Computed values

Calculations on Ga(CH₃)₂F + HF → Ga(CH₃)F₂ + CH₄ (gas-phase protonolysis) with CCSD(T)//ωB97X-D3(BJ) yield a 298 K reaction enthalpy of -95.1 kJ/mol. Calculations on a Cl atom (in Cl3Si; bonded to Si; one of 3 alike) of reacted SiCl4 (split into Cl3Si (on O) and Cl (on Al)) on (11̄02) face of alpha-phase Al₂O₃, hydroxylated to 4.1 terminally bound and 4.1 bridge-bonded OH per nm² (adsorbed at an areal density of 0.82/nm²) with PBEsol ΔSCF on r²SCAN+rVV10 geometries (remark: its lab check passed, but had no case like this; other products may be lower) yield an E_B(Cl 2p3/2) (adsorbate-free surface E_vac = 0, calibrated to one experimental line) of 205.93 eV. With DFT (LDA), we obtain for the tetragonal polymorph of Hf₀.₅Zr₀.₅O₂ (P42/nmc) with 6.25% of its cation sites taken by Sr and 12.5% by Ta (unstressed, disorder represented by a single Hf₁₃Zr₁₃Ta₄Sr₂O₆₄ quasirandom cell) (remark: not checked against measurements; the tetragonal cell is distorted, and is tetragonal only on average) a smallest of the three pseudocubic lattice parameters of 5.059 angstrom, an intermediate pseudocubic lattice parameter of 5.074 angstrom and a long-axis lattice parameter of the pseudocubic cell of 5.096 angstrom. Calculations on a C_Si-Te_Si pair in diamond cubic silicon (Fd3̄m, cubic) (charge +1, spin 1/2, about C3v symmetry, nucleus: Si with 4 Si at 2.35 to 2.36 Å, 3.35 Å from the atom with the most spin, mean of 3 alike) with PBEsol on HSE06 geometries (remark: sensitive to the k-mesh; the isotropic part lacks core polarization) yield a ²⁹Si isotropic hf coupling (A_xx + A_yy + A_zz)/3 of -14.4 MHz and a ²⁹Si anisotropic hyperfine parameter b (with A∥ = a + 2b) of -3.28 MHz. Calculations on an unsaturated bond on a Si atom bonded to three O atoms, close to the interface of SiO₂ on Si₀.₅Ge₀.₅(001) strained to match Si (3.6 Å into the amorphous SiO2 from interface 2, total charge 0, reaction: Si-H + H′2 → Si-H′ + HH′) with HISS (remark: one path at one site in one model; an end point may not be fully relaxed; the same calculation in HSE06 missed its lab check) yield an E(initial) w.r.t. isolated passivated site (q = 0) + gas-phase H₂ of 0.33 eV, a transition-state energy relative to the isolated neutral passivated site and gas-phase H₂ of 2.85 eV and an energy of the reaction end point, taking the isolated charge-neutral passivated site plus H₂(g) as zero of 0.08 eV. Calculations on the band of the skeletal bend at Al bonded to C and three O (mixed with the rock of CH3 bonded to C; one mode per cell) at the reacting site after the step O-SiMe3* + [AlMe2(OiPr)]2 → O-Al2Me3(OiPr)2* + SiMe4 (earlier: SiMe3(NMe2) binds at O-H and loses NMe2 as HNMe2) on Q³ α-cristobalite SiO₂(101) surface (4.9 SiOH nm⁻²) (simulation cell of 1.6 nm²) with DFT-PBEsol (remark: such values missed their lab check in r2SCAN+rVV10; the product may have lower forms; less sure, as it couples to atoms that were held) yield a harmonic frequency ω of 321 cm⁻¹. With hybrid DFT (HSE06), we obtain for a Si vacancy near the interface of Si4O5N2 on Si(001) (2.1 Å into the Si from interface 1, at a site bonded to 4 Si, Fermi level at the VBM of Si, against Si) (remark: one site in one model; not checked against measurements) a formation energy (q = +2) of 3.50 eV, a formation energy (q = +1) of 3.35 eV, a formation energy (q = -1) of 4.55 eV and a formation energy (q = -2) of 6.00 eV. Calculations on an ordered monolayer of the phosphonic acid C6H6F9O3P (R-PO(OH)2 → RPO3H* + ½ H2, R = 1H,1H,2H,2H-perfluorohexyl) on bare (111)-oriented gold surface with optB88-vdW on rev-vdW-DF2 geometries (remark: this kind of calculation missed its lab check; without the herringbone reconstruction) yield a SAM packing density with the lowest energy per adsorbate (2.29 vs 2.75 vs 3.43) of 3.43 molecules/nm². With DFT (r2SCAN), we obtain for an O atom (bonded to 4 Ga; 3.01 Å from the defect) at an O vacancy (charge 0; the missing O was bonded to 3 Ga; nearest metals Ga at 1.6 Å, Ga at 1.7 Å, Ga at 2.1 Å, Zn at 2.8 Å and Ga at 3.0 Å) in amorphous Ga-Zn-O with Ga:Zn = 5:1 (remark: such values missed their lab check; a learned potential made the glass) a ¹⁷O quadrupolar coupling constant C_Q of -1.91 MHz and a quadrupole asymmetry parameter η of 0.59. Calculations on the Ir(acac)3* → Ir(CH₃C(O)CC(CH₃)O)(acac)2* + H* step on iridium (111) bearing 3.7 adsorbed CO per nm² (1.61 nm² cell, acac: acetylacetonate) with rev-vdW-DF2 yield a transition-state C–H bond length for the bond being broken of 1.53 angstrom, an abs(ν_imag) at the TS, rigid slab of 812 cm⁻¹, a q_Bader(ads) at the TS of -0.34 e and a zero-point energy correction to the forward activation energy of -0.14 eV. Calculations on extra O atom at an interstitial site near the amorphous HfO₂/amorphous SiO₂ interface (5.0 Å inward from interface 1 in amorphous SiO₂, bonded to 1 O + 1 Si at q = 0 and to 2 Si at q = -2) with DFT (r2SCAN) (remark: one site in one model; a metastable level in HSE06; the same calculation in HSE06 missed its lab check) yield a trap energy E_T − E_V for the 0/-1 transition, with respect to the a-HfO₂ valence band of 2.56 eV and a trap energy E_T − E_V for the -1/-2 transition, with respect to the a-HfO₂ valence band of 2.73 eV. With r²SCAN+rVV10, we obtain for the Kᵢ defect in cubic aluminum antimonide a potassium Bader net charge at a total defect charge of +1 of 0.60 e. With r²SCAN ΔSCF on r²SCAN+rVV10 geometries, we obtain for a Xe atom (bonded to 2 F) of intact adsorbed XeF2 on hydroxylated anatase TiO₂(001) at a terminal OH coverage of 4.7 nm⁻² (adsorbed at an areal density of 0.78/nm²) (remark: not checked against measurements; the real surface's full reconstruction is left out; at best metastable, as a reacted form is lower; less sure, as electrons probably drifted into a level that the hole pulls down) a Xe 3d5/2 chemical shift referenced to the xenon atom bonded to 2 F in the free XeF₂ molecule of -1.60 eV and a final-state contribution to the Xe 3d5/2 core-level shift relative to Xe bonded to 2 F in gas-phase XeF₂ of -2.13 eV. With r²SCAN on HSE06 geometries, we obtain for the Br_O defect in monoclinic gallium oxide (charge +2, spin 1/2, on the O site with 3 Ga at a mean 1.91 Å, about C1 symmetry, nucleus: Ga with 6 O at 1.90 to 2.08 Å, 2.08 Å from the atom with the most spin) (remark: this charge is never the stable one) an e²qQ/h for ⁶⁹Ga of 12.3 MHz and a Voronoi spin population of the atom of -0.005 electrons. With RPBE on rescaled r²SCAN geometries, we obtain for a free-standing 1.17 nm thick (10-10) film of Pt2Al3 (P-3m1) (10 atomic layers, both faces Al-terminated) (remark: not checked against measurements) an energy ΔE above the bulk crystal at T = 0 K with Al metal as the reservoir for atoms in excess of stoichiometry of 0.200 eV/atom and an E_excess/A_nominal at 0 K (surplus atoms vs. metallic Al) of 1.14 J/m2. Calculations on a vacancy of O in ZrSiO4 (I41/amd) (net spin 1 μB at charge +1 and 0 μB at charge 0) with HISS (remark: one charge is never the lowest (negative U); this method missed its lab check) yield a (+1/0) thermodynamic transition level above the valence band edge of 3.78 eV and a (+1/0) thermodynamic transition level below the conduction band edge of 3.63 eV. Calculations on Bᵢ migration in niobium carbide (NbC) (Fm3̄m, cubic) (P_B₂H₆ = P_H₂ = 1 bar, hypothetical dilute solution with compound formation suppressed) with r²SCAN+rVV10 + harmonic transition-state theory on rescaled r²SCAN geometries and vibrations (remark: not checked against measurements; the defect's cell may have distorted, which slightly raises its energy) yield a base-10 logarithm of the permeability in atoms per meter per second at 100 °C of -31.8, a base-10 logarithm of the permeability in atoms per meter per second at 400 °C of -5.3 and a base-10 logarithm of the permeability in atoms per meter per second at 800 °C of 7.1. Calculations on a B_Ga-Mg_Ga pair in wurtzite gallium nitride (P6₃mc, hexagonal) (charge 0, spin 1/2, about C1 symmetry, nucleus: Mg with 4 N at 2.03 to 2.13 Å, part of the defect, 3.81 Å from the atom with the most spin) with DD-PBE0 on HSE06 geometries (remark: the isotropic part lacks core polarization) yield an A_iso(²⁵Mg) of 0.01 MHz and a b(²⁵Mg) = (A∥ − a)/2 of -0.07 MHz. Calculations on As at the Cu(111)/TiN(111) coincidence interface with N-terminated TiN (interfacial solute density of one atom per 0.66 nm², 4:3 surface cells in coincidence at 30°, TiN side strained by -2.4% and -2.4%) with DFT-PBEsol (remark: not checked against measurements; an idealized interface, with no sites tried inside the TiN) yield a min E_seg vs. substitutional solute in bulk Cu (E_seg < 0: segregation favored) of 0.07 eV. With ωB97M-V//r²SCAN+rVV10, we obtain for ZnMe2 adsorbed on bare monoclinic HfO2(-111) (coverage 0.76 per nm², intact) (remark: not checked against measurements) an adsorption energy (negative if bound) of -1.26 eV. With TASK on r²SCAN+rVV10 geometries, we obtain for 2H-MoTe2 (P63/mmc) with V on 4.17% of the Mo sites (5.4×10²⁰ cm⁻³) (bulk layered crystal, periodic array of neutral dopants, at the undoped r2SCAN+rVV10 lattice, no spin-orbit coupling) (remark: the same calculation in HSE06 missed its lab check; the sampled k-points may miss some valleys) a blue shift of the absorption edge of 0.024 eV. With B3LYP-D4/C-PCM, we obtain for TS2 of H₂O₂-mediated oxidation of the Al-As bond in the AlCl₂(H₂O)-AsH₂ cluster (AlAs model) in aqueous solution (3 further explicit waters, etchant at 1 mol/L, multistep oxidation; at this point: Al-O forms) an Al-As bond distance (bond to the leaving group) of 2.610 angstrom, an imaginary frequency magnitude of 62 cm⁻¹, a bond-forming Al–O distance of 2.863 angstrom and an angle between the forming bond and the leaving-group bond of 73 degrees. With rev-vdW-DF2 on r²SCAN+rVV10 geometries, we obtain for the reaction Si-O + H2S → Si-SH + H-O of one molecule with one Si-O bond in organosilicate glass (SiCOH) with one methyl group to each Si (modelled as Si22C22O33H66) (at one 1.63 Å bond picked for a low transition state, with the attacked Si bonded to 3 O and 1 C, and the leaving O to 2 Si at an angle of 132° to the bond) (remark: barely checked against measurements; the glass is a bond-switching model; probably about 0.2 eV too low, to judge by coupled cluster on molecules) a relative TS energy ΔE_TS (w.r.t. the gas-phase reactant and guest-free glass) of 1.26 eV and an E_act with respect to the molecule's most favorable state next to the bond of 1.63 eV. Calculations on atomic B_ads on the (0001) face of ruthenium (Ru) (P6₃/mmc, hexagonal) (unreconstructed, with the B step (close-packed, with a triangular microfacet), on the vicinal (01-19) surface with terraces 10.5 Å wide on average, between A and B steps in turn, one B per 8.1 Å of step, with B at the step, in an hcp hollow, bonded to 1 Ru of the step's edge and 2 Ru of the terrace) with DFT-PBEsol yield a height relative to the unrelaxed step edge of 1.14 angstrom, a Δx from the unrelaxed step edge (+x towards the lower terrace) of -1.55 angstrom and a minimum B-Ru distance of 2.00 angstrom.